First-principles data

Si dangling bond with C, C, N back bonds plus an extra F, near the interface of nitrided SiO2 and 4H-SiC(11-20), 0.7 Å on the 4H-SiC side of interface 1
functional: r2SCAN meta-GGA
remark: one site in one model; the site was built around H, so may be tight; a lower structure may be missing; not checked against measurements
binding energy (positive if bound) relative to a free F atom (charge 0 before and after): 6.75 eV
binding energy (positive if bound) relative to a free F atom (Fermi level at the VBM of 4H-SiC): 5.84 eV
binding energy (positive if bound) relative to a free F atom (Fermi level at mid-gap of 4H-SiC): 6.75 eV
binding energy (positive if bound) relative to a free F atom (Fermi level at the CBM of 4H-SiC): 6.51 eV

an N dangling bond (backed by two Si and one Ga) with added F near the interface of Si3N4 on the polar faces of Al0.25Ga0.75N, 1.1 Å into the amorphous Si3N4 from interface 1, the metal face, (0001), of Al0.25Ga0.75N against Si3N4
functional: HSE06 hybrid DFT
remark: one site in one model; the site was built around H, so may be tight; a lower structure may be missing; the passivant also bonds to other atoms; not checked against measurements
binding energy (positive if bound) relative to a free F atom (Fermi level at the VBM of Al0.25Ga0.75N): 0.55 eV

Si dangling bond (backed by one Ge, one O and one Si) with added F near the interface of SiO2 on Si0.5Ge0.5(001) strained to Si, in the Si0.5Ge0.5, 0.7 Å away from interface 2
functional: HISS
remark: one site in one model; the site was built around H, so may be tight; a lower structure may be missing; not checked against measurements
binding energy (positive if bound) relative to a free F atom (charge 0 before and after): 5.71 eV
binding energy (positive if bound) relative to a free F atom (Fermi level at the VBM of Si0.5Ge0.5): 5.50 eV
binding energy (positive if bound) relative to a free F atom (Fermi level at mid-gap of Si0.5Ge0.5): 5.71 eV
binding energy (positive if bound) relative to a free F atom (Fermi level at the CBM of Si0.5Ge0.5): 5.71 eV